Calculated properties

| crystal | system | functional | remark | ΔE vs. AbBcBbA BaAcAaB stacking [meV per unit cell] | vertical distance between the nearest atomic planes of adjacent layers [Å] | electrostatic potential offset between vacuum plateaus (top minus bottom) [mV] | in-plane rigid-layer mode frequency [cm^-1] | interlayer breathing mode of rigid layers [cm^-1] |
|---|---|---|---|---|---|---|---|---|
| bilayer of WSiGeN4 (N-Ge-N-W-N-Si-N from the bottom) on MoSi2N4 in AbBcBbA CbBaBbC stacking | sites labeled bottom to top, uppercase for anions and lowercase for cations, strained to the same lattice parameter | DFT-LDA | not checked against measurements | 38.97 | 3.098 | 522.7 | 7.1 | 21.6 |